| compound | symmetry | system | method | result |
|---|---|---|---|---|
| SeTeTi | P-6m2 | on the lattice of MoSeTe | LDA | density of states within about 0.2 eV of the Fermi level 0.727 states/eV per atom |
| Li3Te3Tl | Pm-3m | +0.5% biaxial strain in the (111) plane | PBE | density of states within about 0.2 eV of the Fermi level 0.437 states/eV per atom; energy relative to the unstrained cell 0.140 meV/atom; mean in-plane stress, positive in tension 0.127 GPa |
| SnSeTe | - | sheet, on the lattice of MoSeTe | r2SCAN | density of states within about 0.2 eV of the Fermi level 0.413 states/eV per atom |
| HfCoSi2 | Pmma | - | r2SCAN | density of states within about 0.2 eV of the Fermi level 0.718 states/eV per atom |
| Hg2La | P6/mmm | - | LDA | density of states within about 0.2 eV of the Fermi level 0.762 states/eV per atom; mean Fermi velocity 5.070 10⁵ m/s |
| O4RuW | Cmmm | - | LDA | density of states within about 0.2 eV of the Fermi level 0.510 states/eV per atom |
| AsC3Hf3Zr | Pmmm | - | LDA | density of states within about 0.2 eV of the Fermi level 0.233 states/eV per atom |
| Al2AsGaN2 | I-4m2 | - | SCAN | density of states within about 0.2 eV of the Fermi level 0.116 states/eV per atom |
| β-PtTi | - | - | revPBE | density of states within about 0.2 eV of the Fermi level 1.467 states/eV per atom |
| MnP-type GeNi | - | +1.5% biaxial strain in the (001) plane, other dimensions held | vdW-DF | density of states within about 0.2 eV of the Fermi level 0.334 states/eV per atom |
| CoAuB2 | Amm2 | - | PBEsol | density of states within about 0.2 eV of the Fermi level 0.463 states/eV per atom; mean Fermi velocity 2.914 10⁵ m/s |
| As2AuHgPb | Cm | on the lattice of AuHgPbP2 | PBEsol+D3 | density of states within about 0.2 eV of the Fermi level 0.339 states/eV per atom |